DFT results

crystal  case  theory  remark  ²⁷Al principal hyperfine constant Aii (smallest in magnitude) [MHz]  intermediate-magnitude principal component of A(²⁷Al) [MHz]  largest-magnitude principal component of A(²⁷Al) [MHz]
α-Al2O3  complex of Ca incorporated on the Al sublattice and N incorporated on the O sublattice (Ca_Al–N_O), charge +1, spin 1/2, about C1 symmetry, nucleus: Al with 4 O at 1.75 to 2.13 Å and 1 N at 1.88 Å, 1.88 Å from the atom with the most spin  DFT-HSE06  this charge is never the stable one; the isotropic part lacks core polarization  -0.71  -7.57  -7.90